Calculated properties

Crystal & Space group & System & Method & Remark & Substitution energy [eV] \\
\hline
Al$_3$CuNiPt$_3$ & R3, rhombohedral & $\mathrm{Li_{Ni}}$ defect, 1 in 4 & SevenNet-l3i5 (machine-learned potential) & - & -0.05 \\
GaMn$_6$ZrGe$_5$ & P-6m2, hexagonal & $\mathrm{Si_{Ge}}$ defect (site 4 of 4), 1 in 15 & optB88-vdW & doubtful: it includes the strain energy of another functional's geometry & -0.07 \\